PBE+D3(BJ) run on Cu3 Na1 O2 (No. 166), external pressure of 2.5 GPa finished: effective mass of electrons = 2.44 m0
r²SCAN run on zinc-blende boron phosphide, [110] axis strained uniaxially by -2% finished: energy difference ΔE with respect to the unstrained lattice = 6.177 meV/atom, σ (uniaxial, tension positive) = -8.451 GPa
MACE-MPA-0+D3(BJ) (machine-learned potential) run on ordered InSe0.75S0.25 (No. 156) finished: second-order elastic constant C44 = 8.95 GPa
r²SCAN run on SnSSe (Cc), +0.8% uniaxial strain along [010] finished: unit-cell parameter a = 8.493 Å, b lattice parameter = 8.600 Å, lattice parameter c = 6.526 Å, density = 4.121 g/cm3, avg. NN distance rNN = 2.458 Å, shortest bond length from Se to its first coordination sphere = 2.539 Å
revTPSS run on AuNi3 (Pmmm) finished: density of states within about 0.2 eV of the Fermi energy = 1.264 states/eV per atom, average Fermi velocity = 2.339 10⁵ m/s, spin polarization P close to the Fermi level = -73.40 %, largest atomic spin magnetic moment = 0.632 μB
LDA run on Al5 Co1 Cu1 (No. 8) finished: density of states within about 0.2 eV of the Fermi energy = 0.348 states/eV per atom
GGA-PBE run on H8 In1 N4 Rb1 (No. 85) (remark: doubtful: it includes the strain energy of another functional's geometry) finished: enthalpy of formation = -0.40 eV/atom
r²SCAN run on Ni2Zn2SbAs (P4mm), -1% uniaxial strain along [001] finished: density of states within about 0.2 eV of the Fermi energy = 0.385 states/eV per atom
GGA-PBE run on Ga1 O6 Y3 (No. 146) (remark: doubtful) finished: hole effective mass (harmonic mean over directions) = 2.774 m0
rigid-ion Morse (force field) run on O6 Si2 Ti1 (No. 5), under biaxial strain of +2% in the (100) plane, other dimensions fixed finished: energy difference ΔE with respect to the unstrained lattice = 1.970 meV/atom, direction-averaged in-plane stress σip (positive for tension) = 1.028 GPa
MACE-MPA-0 (machine-learned potential) run on Mg4MnO5 (I4/mmm), +2% biaxial strain in the (001) plane, other dimensions held finished: energy difference ΔE with respect to the unstrained lattice = 8.053 meV/atom, direction-averaged in-plane stress σip (positive for tension) = 6.094 GPa
GGA-PBEsol run on Al1 La2 O6 Sc1 (No. 87) finished: lowest zone-center optical phonon frequency (negative if imaginary) = -100.5 cm⁻¹
PBE+D3(BJ) run on As3 Bi2 Br3 Sc2 (No. 12), using the Sc2Bi2As3I3 cell parameters finished: density of states within about 0.2 eV of the Fermi energy = 0.131 states/eV per atom
rev-vdW-DF2 run on Mo1 Se1 Te1 (No. 187) finished: second-order elastic constant C33 = 49.51 GPa, second-order elastic constant C44 = 18.79 GPa
HSE06@PBE run on Cd1 Ga1 S4 Sb1 (No. 82) finished: computed bandgap = 1.32 eV
GGA-PBEsol run on Mo1 N4 Ta1 W2 (No. 156), biaxially strained by -1.2% in the (0001) plane finished: average volume per atom = 11.7 A^3/atom